First-principles data

rev-vdW-DF2 gives Mo1 Ni4 Ru4 W1 in Amm2 (remark: doubtful: it includes the strain energy of another functional's geometry) a ΔH_mix relative to MoRu₂Ni₂ (I4mm) and WRu₂Ni₂ (I4mm) of -0.101 meV atom⁻¹.